DFT results

crystal	system	functional	remark	migration barrier of the Al interstitial or interstitialcy (along [2-1-10]) [eV]	migration barrier of the Al interstitial or interstitialcy (along [01-10]) [eV]
Al diffusion along the coincidence interface of Ru(0001) with O-terminated α-quartz SiO2(0001)	matched at 13:4 surface cells, rotated by 13.9°, SiO2 strained by -0.9% and -0.9%	RPBE	the same calculation in r2SCAN missed its lab check; an idealized interface; may depend on the cell's width	1.83	1.83